Calculated properties

| Formula | Space group | Method | Result |
|---|---|---|---|
| cesium titanium trichloride | P6̄m2 | PBE | highest magnetic moment on any atom 0.70 Bohr magnetons; J_s 0.00 T; energy of the lowest non-ferromagnetic order relative to the ferromagnetic state -3 meV per magnetic atom |
| Li₃ScCuGa₃ | R3m | r²SCAN | E_f -0.4 eV/atom |
| RbKBr | P3m1 | r²SCAN+rVV10 | monolayer ionization potential 2.82 eV; ΔE_vac across an isolated layer 0.09 eV; theoretical band gap increase from bulk to freestanding monolayer 0.00 eV; net magnetic moment per unit area of a freestanding monolayer 0 μB per nm²; exfoliation energy (E_exf) 26.1 meV/Å^2 |
| Mg2TcO4 | Imma | HSE06 | highest magnetic moment on any atom 1.72 Bohr magnetons; J_s 0.00 T; energy of the lowest non-ferromagnetic order relative to the ferromagnetic state -45 meV per magnetic atom |